Computed values

Fe1 Pt5 (Cmmm) by r2SCAN+rVV10 => net magnetic moment μ 0.85 μB/atom
Co1 Li2 O2 S2 Sr2 (I4/mmm), -0.75% uniaxial strain parallel to [001] by r2SCAN meta-GGA => net magnetic moment μ 0.26 μB/atom
Al1 As4 Ga1 In1 V1 (Pm), +1.6% uniaxial strain parallel to [100] by DFT-LDA => net magnetic moment μ 0.25 μB/atom
Cl2 Mn1 O2 Sr2 (I4/mmm), +1.6% uniaxial strain parallel to [001] by r2SCAN meta-GGA => net magnetic moment μ 0.71 μB/atom
Co1 Fe2 Sn1 (F-43m) by r2SCAN meta-GGA => net magnetic moment μ 1.59 μB/atom
Ti1 V1 (Cmmm), using the TiNb cell parameters by PBEsol+SOC => net magnetic moment μ 0.77 μB/atom
Co2 Cu1 Y2 (Immm) by AM05 => net magnetic moment μ 0.06 μB/atom
Cu2 Ge1 O4 (C2/c), under uniaxial strain of +2.4% in the [100] direction, other dimensions fixed by r2SCAN+D3(BJ) => net magnetic moment μ 0.00 μB/atom
H1 I2 Nd1 (P6_3/mmc), shear strain of +2.25% between the [11-20] and [0001] directions by DFT-LDA => net magnetic moment μ 0.75 μB/atom
Au2 Pt1 Ti1 (P4/mmm) by GGA-PBEsol (remark: doubtful: two programs disagree under PBEsol) => net magnetic moment μ 0.34 μB/atom
BaSrLaRuO6 (R3), +1.5% uniaxial strain along [11-20] by r2SCAN meta-GGA (remark: not the ground state) => net magnetic moment μ 0.30 μB/atom
MnB2 (P63/mmc) by GGA-PBEsol => net magnetic moment μ 0.19 μB/atom [experimental value: MnB2 (P6/mmm): saturation moment per atom 0.19 μB (per Mn atom, corrected for Mn3B4 impurity)]
Co1 Mn4 Pd1 V6 (I4/mmm) by GGA-PBEsol => net magnetic moment μ 0.09 μB/atom
VSSe (P3m1), on the lattice of HfSSe by r2SCAN+D3(BJ) => net magnetic moment μ 0.37 μB/atom
Gd1 O1 Si1 (C2/m) by r2SCAN meta-GGA => net magnetic moment μ 0.00 μB/atom
Br6 Li2 Re1 (R-3) by GGA-PBEsol (remark: not the ground state) => net magnetic moment μ 0.33 μB/atom